Relaxed structures from a DFT study of these cases:
- an O dangling bond (backed by three Hf) with F in place of the O near the interface of amorphous HfO2 on monolayer WS2
- an O dangling bond (backed by three Hf) near the interface of amorphous HfO2 on monolayer WS2

They can include metastable forms and reference structures, such as a clean host or a free molecule. Learned potentials proposed many of the starting structures, and made any amorphous part.

A periodic cell (FH7Hf46O95S32W16), relaxed in r2SCAN+rVV10:
197
Lattice="12.6808 0 0 0 10.9819 0 0 0 19.6542" pbc="T T T"
S 1.392 1.45 1.522
S 4.543 1.455 1.53
S 7.71 1.45 1.502
S 10.905 1.455 1.524
S 6.127 4.189 1.516
S 9.32 4.173 1.507
S 12.495 4.18 1.515
S 1.399 6.933 1.509
S 7.711 6.935 1.491
S 10.904 6.92 1.475
S 4.535 6.956 1.544
S 2.984 9.699 1.517
S 6.129 9.699 1.533
S 9.316 9.707 1.499
S 12.505 9.691 1.477
S 2.968 4.191 1.551
W 9.307 6.019 3.044
W 10.916 8.761 3.026
W 2.965 0.537 3.097
W 6.136 0.54 3.09
W 9.302 0.542 3.065
W 12.486 0.52 3.073
W 1.384 3.272 3.104
W 4.558 3.279 3.101
W 7.725 3.282 3.066
W 10.902 3.284 3.088
W 2.97 6.026 3.101
W 6.138 6.027 3.074
W 12.488 6.02 3.063
W 1.393 8.766 3.062
W 4.556 8.779 3.098
W 7.721 8.766 3.057
S 1.361 1.43 4.647
S 10.88 1.435 4.641
S 7.723 1.46 4.642
S 6.155 4.204 4.642
S 9.306 4.207 4.635
S 1.38 6.944 4.644
S 7.734 6.941 4.62
S 10.883 6.937 4.593
S 9.326 9.659 4.579
S 12.486 9.657 4.604
S 4.553 1.448 4.665
S 2.978 4.195 4.674
S 12.478 4.21 4.651
S 4.568 6.943 4.654
S 2.96 9.681 4.654
S 6.157 9.685 4.654
H 8.983 10.204 6.683
H 11.27 7.359 6.998
O 2.461 1.949 7.228
O 12.115 2.556 7.337
O 11.908 10.612 7.305
H 6.3 5.392 7.429
O 12.142 7.452 7.402
O 9.146 10.852 7.378
Hf 10.781 1.185 7.599
O 1.581 4.726 7.619
O 6.655 6.283 7.584
O 3.613 6.63 7.565
O 5.269 3.851 7.739
O 4.278 9.718 7.846
O 1.877 9.677 7.991
F 9.265 2.745 8.112
Hf 3.575 4.755 8.228
Hf 3.024 0.416 8.326
O 5.064 1.035 8.293
Hf 1.08 2.812 8.362
O 11.042 4.955 8.381
O 7.535 8.999 8.457
Hf 12.622 9.225 8.453
Hf 0.116 5.782 8.6
Hf 6.412 2.536 8.708
Hf 3.252 8.145 8.7
Hf 5.93 10.183 8.877
O 1.297 7.447 9.121
O 7.439 0.706 9.245
O 1.033 1.065 9.321
Hf 7.178 7.085 9.252
O 9.06 6.375 9.421
O 10.651 8.801 9.409
Hf 9.08 10.058 9.413
O 10.502 0.655 9.495
O 3.005 3.193 9.546
O 7.469 4.239 9.512
Hf 9.595 4.357 9.588
O 5.271 8.055 9.619
O 0.672 4.221 9.998
O 3.606 5.611 10.092
O 3.14 0.093 10.33
O 0.425 9.639 10.399
O 12.136 6.507 10.455
O 5.842 2.516 10.576
O 11.107 3.161 10.59
O 8.398 8.517 10.837
O 5.779 10.54 10.812
Hf 10.161 7.313 10.944
O 3.052 8.218 10.862
O 6.519 6.178 11.039
O 8.516 2.62 11.101
Hf 1.137 0.471 11.226
Hf 0.861 7.856 11.225
O 8.828 10.91 11.316
Hf 10.278 1.547 11.351
Hf 2.795 4.018 11.37
O 10.202 5.296 11.388
Hf 4.612 6.837 11.38
Hf 7.061 1.061 11.469
Hf 6.819 4.146 11.538
Hf 12.145 4.659 11.663
Hf 4.013 10.091 11.858
O 1.461 5.521 11.977
O 1.749 2.289 12.079
O 11.587 8.22 12.137
O 12.015 0.734 12.234
O 4.811 4.439 12.185
O 5.281 8.536 12.478
O 2.063 10.226 12.531
Hf 8.215 9.28 12.766
O 8.14 4.675 13.042
O 9.229 7.374 12.989
O 4.519 0.538 13.07
O 6.761 2.457 13.061
O 1.444 7.89 13.096
O 3.718 6.591 13.242
O 7.138 10.893 13.223
O 9.779 1.675 13.334
O 12.275 3.567 13.377
O 9.914 9.811 13.53
O 2.748 4.026 13.635
O 12.149 6.136 13.673
Hf 1.755 6.073 14.031
Hf 1.303 2.589 14.147
Hf 11.016 7.93 14.069
Hf 11.147 0.341 14.173
O 5.989 5.972 14.207
Hf 8.496 3.011 14.286
Hf 4.595 4.489 14.431
Hf 8.027 6.277 14.411
Hf 5.038 7.795 14.367
O 7.188 8.321 14.431
Hf 1.58 9.447 14.423
Hf 5.849 0.877 14.471
O 12.215 9.564 14.582
O 1.682 0.541 14.687
O 3.536 9.097 14.866
O 4.747 2.516 15.116
O 9.968 6.174 15.149
Hf 11.529 4.772 15.196
O 0.907 4.546 15.33
O 12.412 1.76 15.363
O 1.363 7.521 15.43
O 7.494 1.785 15.543
O 10.146 3.27 15.476
O 7.787 4.522 15.522
O 3.368 5.737 15.527
O 5.691 10.261 15.676
O 10.149 0.532 15.842
O 9.884 8.713 15.909
O 2.247 2.598 16.114
O 11.96 6.545 16.436
O 5.222 7.776 16.4
O 7.828 6.918 16.499
O 5.272 4.495 16.609
Hf 7.074 8.883 16.628
Hf 1.265 0.724 16.737
O 1.621 9.671 16.678
Hf 3.876 9.502 16.88
Hf 11.197 2.087 17.058
Hf 4.217 2.477 17.094
Hf 10.142 7.11 17.129
O 11.803 4.084 17.178
O 8.053 10.524 17.201
O 3.329 0.533 17.302
Hf 1.208 3.986 17.305
Hf 7.178 5.061 17.345
Hf 0.802 7.723 17.286
O 12.048 0.124 17.429
Hf 10.233 10.179 17.393
Hf 7.729 1.558 17.511
Hf 3.784 5.978 17.474
O 3.044 7.906 17.835
O 5.781 1.571 17.907
O 1.599 5.917 17.888
O 0.532 2.217 18.029
O 11.57 8.462 17.964
O 3.23 3.99 18.076
O 9.725 1.276 18.221
O 7.812 3.434 18.165
O 9.149 5.655 18.248
O 5.631 9.435 18.169
O 8.91 8.497 18.282
O 5.653 6.069 18.542
H 5.826 10.305 18.551
H 9.526 4.868 18.659
H 5.814 6.863 19.066
H 8.777 8.3 19.214

A periodic cell (FH7Hf46O95S32W16), relaxed in HSE06+D3(BJ):
197
Lattice="12.6808 0 0 0 10.9819 0 0 0 19.6542" pbc="T T T"
S 1.329 1.455 1.529
S 4.486 1.46 1.534
S 7.655 1.456 1.519
S 10.844 1.462 1.541
S 2.908 4.194 1.549
S 6.072 4.194 1.527
S 9.261 4.183 1.524
S 12.431 4.187 1.525
S 1.335 6.939 1.513
S 7.655 6.943 1.508
S 10.842 6.929 1.495
S 4.48 6.96 1.545
S 2.923 9.704 1.519
S 6.072 9.704 1.539
S 9.252 9.712 1.521
S 12.439 9.7 1.491
W 10.855 8.769 3.032
W 2.906 0.543 3.087
W 6.076 0.545 3.083
W 9.243 0.547 3.07
W 12.429 0.528 3.072
W 1.325 3.278 3.094
W 4.497 3.285 3.089
W 7.666 3.288 3.068
W 10.843 3.292 3.089
W 2.91 6.03 3.085
W 6.079 6.032 3.071
W 9.247 6.026 3.05
W 12.429 6.027 3.06
W 1.333 8.773 3.053
W 4.495 8.784 3.086
W 7.659 8.771 3.059
S 1.31 1.44 4.63
S 10.826 1.444 4.627
S 4.492 1.455 4.64
S 7.66 1.464 4.628
S 2.917 4.202 4.644
S 6.089 4.208 4.624
S 9.246 4.213 4.624
S 12.425 4.217 4.633
S 4.502 6.948 4.63
S 7.67 6.947 4.609
S 10.827 6.944 4.584
S 1.325 6.95 4.619
S 2.9 9.686 4.627
S 6.089 9.69 4.634
S 9.263 9.665 4.572
S 12.431 9.665 4.589
H 9.012 10.208 6.676
H 11.297 7.393 6.939
O 2.471 1.988 7.24
O 12.102 2.564 7.335
O 11.895 10.629 7.284
O 12.152 7.492 7.367
O 9.144 10.852 7.376
H 6.294 5.409 7.456
Hf 10.772 1.196 7.594
O 1.592 4.75 7.628
O 6.692 6.281 7.59
O 3.618 6.627 7.638
O 5.267 3.873 7.794
O 4.277 9.758 7.84
O 1.873 9.722 7.972
F 9.268 2.763 8.088
Hf 3.026 0.459 8.329
O 5.075 1.057 8.297
Hf 3.569 4.752 8.296
O 11.012 5.023 8.332
Hf 1.062 2.841 8.36
Hf 12.619 9.252 8.43
O 7.539 9.009 8.471
Hf 0.105 5.807 8.585
Hf 6.425 2.55 8.726
Hf 3.232 8.199 8.671
Hf 5.935 10.204 8.869
O 1.281 7.49 9.101
O 7.441 0.706 9.251
O 1.041 1.093 9.319
Hf 7.188 7.093 9.256
O 9.058 6.392 9.439
O 10.662 8.807 9.405
Hf 9.088 10.059 9.414
O 10.493 0.661 9.489
O 7.505 4.222 9.532
O 2.957 3.212 9.599
Hf 9.622 4.386 9.563
O 5.283 8.079 9.602
O 0.546 4.235 9.909
O 3.671 5.553 10.181
O 3.143 0.123 10.337
O 0.423 9.677 10.381
O 12.175 6.524 10.466
O 5.863 2.516 10.59
O 11.07 3.165 10.594
O 3.056 8.25 10.803
O 8.421 8.516 10.849
O 5.775 10.538 10.802
Hf 10.187 7.318 10.942
O 6.496 6.163 11.029
O 8.502 2.592 11.136
Hf 1.152 0.497 11.217
Hf 0.861 7.913 11.205
Hf 4.624 6.926 11.33
O 8.833 10.902 11.318
Hf 10.272 1.544 11.354
O 10.236 5.313 11.365
Hf 7.063 1.047 11.482
Hf 2.94 3.978 11.472
Hf 6.861 4.128 11.564
Hf 12.175 4.648 11.645
Hf 4.023 10.143 11.874
O 1.5 5.393 11.987
O 1.792 2.278 12.11
O 11.61 8.231 12.134
O 12.027 0.748 12.223
O 4.888 4.286 12.29
O 5.244 8.562 12.501
O 2.063 10.215 12.512
Hf 8.249 9.273 12.775
O 9.257 7.374 12.998
O 4.559 0.587 13.058
O 6.814 2.424 13.092
O 8.177 4.664 13.061
O 1.497 7.858 13.059
O 3.754 6.54 13.171
O 7.143 10.861 13.22
O 9.805 1.667 13.34
O 12.302 3.564 13.377
O 9.943 9.806 13.533
O 2.795 3.999 13.694
O 12.183 6.134 13.672
Hf 1.788 6.05 14.008
Hf 11.043 7.925 14.065
Hf 11.178 0.336 14.161
Hf 1.323 2.579 14.156
O 6.024 5.951 14.214
Hf 8.532 3.001 14.304
Hf 8.056 6.273 14.426
Hf 5.031 7.739 14.357
O 7.19 8.302 14.419
Hf 1.604 9.425 14.407
Hf 5.892 0.879 14.478
Hf 4.647 4.457 14.462
O 12.248 9.559 14.551
O 1.699 0.519 14.687
O 3.561 9.083 14.854
O 4.784 2.489 15.16
Hf 11.567 4.767 15.19
O 10.004 6.173 15.152
O 0.943 4.534 15.331
O 12.439 1.745 15.361
O 1.365 7.509 15.399
O 10.184 3.266 15.473
O 7.817 4.522 15.535
O 3.435 5.794 15.495
O 7.526 1.776 15.564
O 5.708 10.277 15.692
O 10.189 0.518 15.836
O 9.954 8.694 15.904
O 2.264 2.57 16.123
O 5.24 7.785 16.386
O 11.994 6.505 16.458
O 7.851 6.926 16.506
O 5.294 4.495 16.616
Hf 7.068 8.885 16.614
Hf 1.288 0.703 16.732
O 1.651 9.65 16.659
Hf 3.894 9.485 16.87
Hf 11.227 2.068 17.052
Hf 4.235 2.438 17.121
Hf 10.188 7.101 17.136
O 11.836 4.056 17.17
O 8.08 10.501 17.196
O 3.343 0.513 17.318
Hf 1.23 3.961 17.305
Hf 0.838 7.699 17.268
O 12.075 0.112 17.429
Hf 7.207 5.057 17.354
Hf 10.267 10.166 17.379
Hf 7.751 1.539 17.531
Hf 3.807 5.962 17.465
O 3.063 7.889 17.822
O 5.805 1.556 17.939
O 1.642 5.894 17.871
O 0.556 2.194 18.026
O 11.63 8.44 17.954
O 3.253 3.973 18.064
O 9.748 1.259 18.21
O 7.827 3.421 18.161
O 9.175 5.646 18.246
O 5.645 9.424 18.167
O 9 8.499 18.296
O 5.666 6.057 18.544
H 5.831 10.292 18.544
H 9.545 4.863 18.66
H 5.823 6.82 19.104
H 8.893 8.348 19.235
